Calculations on the (010) surface of W6Mo intermetallic [Fmmm] (8.9 Å film) with AM05 yield a work function φ of 4.43 eV.
With r²SCAN, we obtain for the (010) surface of TiPtSi2 [Pmn21] (5.6 Å film) a work function φ of 4.31 eV.
With HSE, we obtain for the (010) surface of Ba3Pd2Cu2 intermetallic [C2/m] (10.9 Å film) a work function φ of 2.53 eV.
Calculations on a (11-20) thin film of PtFeO2 (platinum iron oxide) (about 8 Å thick (on the ordered crystal's own axes)) with HSE03 (remark: doubtful: this k-mesh is coarse for a metal) yield a work function φ of 4.25 eV.
With r²SCAN+D3(BJ)-ATM, we obtain for the (10-11) surface of La2Pd6Sn [P-3m1] (15.4 Å film) a work function φ of 2.76 eV.
Calculations on the (110) surface of Ti2Ga3 [P4/m] (8.8 Å film) with BEEF-vdW yield a work function φ of 3.90 eV.
Calculations on the (010) surface of Sr2IrAuIn4 [Amm2] (4.5 Å film) with r²SCAN yield a work function φ of 3.19 eV.
Calculations on a (10-10) thin film of La3RuIn intermetallic (about 13 Å thick (on the ordered crystal's own axes), with Lu for the outermost La) with BLYP yield a work function φ of 2.20 eV.
Calculations on the (100) surface of La2Ru2Al [Immm] (6.0 Å film) with r²SCAN yield a work function φ of 2.99 eV.
Calculations on the (10-11) surface of TiMo4 intermetallic [R-3m] (11.0 Å film) with r²SCAN+rVV10 yield a work function φ of 3.62 eV.
Calculations on a (10-10) thin film of Hf6CuTe2 (hafnium copper telluride) (about 13 Å thick (on the ordered crystal's own axes), with Sn for the outermost Hf) with HISS (remark: doubtful: this k-mesh is coarse for a metal) yield a work function φ of 4.46 eV.
Calculations on a RhAsP(110) slab [P2_1/c] (8.0 Å film) with HSEsol yield a work function φ of 4.77 eV.
With GGA-PBEsol, we obtain for V_Pb^{×} in a sheet of In2PbF4 (indium lead fluoride) (28-atom cell) (remark: doubtful) a work function φ of 4.92 eV.
Calculations on the (11-20) surface of BaCaIrGa [R3m] (6.5 Å film) with HSE yield a work function φ of 2.69 eV.
Calculations on the (010) surface of AgAu3Sn [C2/c] (14.8 Å film) with r²SCAN yield a work function φ of 4.86 eV.
Calculations on an Y6C2N(010) slab [C2/m] (3.5 Å film) with sX-LDA yield a work function φ of 2.92 eV.